Simulation summary

Q: What does r²SCAN give for Cu1 Ge6 La2 (Amm2) (r2SCAN structure, axes b < a < c)?
A: The product of bulk resistivity and electron mean free path for current along a, with constant mean free path is 22.3 ×10⁻¹⁶ Ω m², the product of bulk resistivity and electron mean free path for current along b, with constant mean free path is 19.1 ×10⁻¹⁶ Ω m², the resistivity–mean free path product for transport along c, constant-λ approximation is 49.7 ×10⁻¹⁶ Ω m² and the resistivity-mean free path product ρλ in the constant-λ approximation (from the orientationally averaged conductivity) is 25.6 ×10⁻¹⁶ Ω m².

Task: estimate the r2SCAN+SOC result for Li2PdSb (F-43m) (r2SCAN structure).
Answer: ρ₀λ product (constant mean free path approximation) 12.0 ×10⁻¹⁶ Ω m²

Task: estimate the r2SCAN+SOC result for In1 Lu1 Pd1 (P-62m) (remark: not checked against measurements).
Answer: product of bulk resistivity and electron mean free path for current along a, with constant mean free path 23.6 ×10⁻¹⁶ Ω m², resistivity–mean free path product for transport along c, constant-λ approximation 9.34 ×10⁻¹⁶ Ω m² and direction-averaged ρ₀λ product (constant mean free path approximation) 15.7 ×10⁻¹⁶ Ω m²

Task: estimate the GGA-PBEsol result for AgMo6Se8 Chevrel phase (r2SCAN structure).
Answer: product of bulk resistivity and electron mean free path for current along a, with constant mean free path 36.8 ×10⁻¹⁶ Ω m², resistivity–mean free path product for transport along c, constant-λ approximation 39.1 ×10⁻¹⁶ Ω m² and resistivity-mean free path product ρλ in the constant-λ approximation (from the orientationally averaged conductivity) 37.5 ×10⁻¹⁶ Ω m²

Task: estimate the r²SCAN result for rock salt HgTe (r2SCAN structure) (remark: without dispersion, so weakly bound layers or chains may lie too far apart; the lattice has imaginary phonons at 295 K in one or more functionals).
Answer: ρ₀λ product (constant mean free path approximation) 11.7 ×10⁻¹⁶ Ω m²

Q: What does GGA-PBEsol give for Hf1 Os1 Si1 (P-62m) (remark: not checked against measurements; the phonons aren't converged; the lattice has imaginary phonons at 295 K in one or more functionals)?
A: The product of bulk resistivity and electron mean free path for current along a, with constant mean free path is 32.6 ×10⁻¹⁶ Ω m², the resistivity–mean free path product for transport along c, constant-λ approximation is 6.76 ×10⁻¹⁶ Ω m² and the direction-averaged ρ₀λ product (constant mean free path approximation) is 14.3 ×10⁻¹⁶ Ω m².

Task: estimate the LAK result for NaAuSn (Pnma) (r2SCAN structure, axes b < a < c).
Answer: product of bulk resistivity and electron mean free path for current along a, with constant mean free path 38.8 ×10⁻¹⁶ Ω m², product of bulk resistivity and electron mean free path for current along b, with constant mean free path 20.2 ×10⁻¹⁶ Ω m², resistivity–mean free path product for transport along c, constant-λ approximation 23.4 ×10⁻¹⁶ Ω m² and resistivity-mean free path product ρλ in the constant-λ approximation (from the orientationally averaged conductivity) 25.4 ×10⁻¹⁶ Ω m²

Q: What does r2SCAN+SOC give for Ni1 P2 Ta1 (Pnma) (r2SCAN structure, axes b < a < c)?
A: The product of bulk resistivity and electron mean free path for current along a, with constant mean free path is 21.7 ×10⁻¹⁶ Ω m², the product of bulk resistivity and electron mean free path for current along b, with constant mean free path is 25.0 ×10⁻¹⁶ Ω m², the resistivity–mean free path product for transport along c, constant-λ approximation is 38.3 ×10⁻¹⁶ Ω m² and the resistivity-mean free path product ρλ in the constant-λ approximation (from the orientationally averaged conductivity) is 26.7 ×10⁻¹⁶ Ω m².